Calculated properties

compound & symmetry & case & theory & result \\
\hline
1T-nickel ditelluride & P-3m1 & - & PW91 & density of states within about 0.4 eV of the Fermi level 0.540 states/eV per atom \\
NbWMo2S8 & Pmm2 & neutral W self-interstitial (W_i), 24-atom simulation cell, with respect to the elemental phases & PBE+D3(BJ) & formation energy 1.0 eV \\